Computed values

According to r2SCAN, Hf3As4 (I-43d) has a volume of 19.0 Å³ per atom.